DFT results

4H-SiC (P63mc), Cl on C's site next to interstitial F, 4H polytype, charge -1, spin 1/2, on the hexagonal site of C, about C1 symmetry, nucleus: Si with 4 C at 1.88 to 1.90 Å and 1 Si at 2.64 Å, 2.64 Å from the atom with the most spin by DD-PBE0 on HSE06 geometries (remark: rough, as it's sensitive to the k-mesh; the isotropic part lacks core polarization) -> isotropic HFCC of ²⁹Si -0.50 MHz, anisotropic ²⁹Si hyperfine constant b (A∥ = a + 2b) -1.49 MHz
Si-I, Sb_Si-Au_Si associate, charge +1, spin 1/2, about Cs symmetry, nucleus: Si with 4 Si at 2.35 to 2.37 Å, 6.07 Å from the atom with the most spin, mean of 2 alike by HSE (remark: the ground state is unsure; the isotropic part lacks core polarization) -> isotropic HFCC of ²⁹Si -15.3 MHz, anisotropic ²⁹Si hyperfine constant b (A∥ = a + 2b) -4.52 MHz